DFT results

[SCAN+rVV10] Sr2Ta3O8 in C2/m, monoclinic (remark: doubtful: a missing or small moment may come from starting with too little spin, or none): density of states within about 0.4 eV of the Fermi level = 0.297 states/eV per atom
[DD-r2SCANH] wurtzite-derived Mg2PN3, (100)-plane biaxial strain: +2.4%, cell clamped out of plane: computed smallest direct gap = 6.635 eV
[GGA-PBEsol] La3Hg3Bi4 in I-43d: volume = 29.5 Å³ per atom
[HSE] CrTiF6 in R-3, rhombohedral: largest spin moment on one atom = 2.958 μB
[GGA-PBEsol] Pd4Ag5 in C2/m, +1.5% biaxial strain in the (001) plane: volume = 15.8 Å³ per atom
[r2SCAN+D3(BJ)] beta-indium monoselenide in P6_3/mmc, hexagonal, (0001)-plane biaxial strain: -1%: energy relative to the unstrained cell = 1.686 meV/atom, mean in-plane stress, positive in tension = -0.889 GPa
[MACE-MPA-0 (machine-learned potential)] Fe4IrNiGe2 in P-4m2 (remark: doubtful: it relaxed to a cell whose proportions differ from the given one's by over 8%): shear modulus (Hill average) = 52.91 GPa, Young's modulus (Hill average) = 145.0 GPa, elastic constant C11 = 288.6 GPa, elastic constant C12 = 97.36 GPa, elastic constant C13 = 171.8 GPa, elastic constant C33 = 219.4 GPa
[PET-OMAD-S (machine-learned potential)] silicon ditelluride in Pa-3, cubic, uniaxially strained by -1.6% along [111]: volume = 25.5 Å³ per atom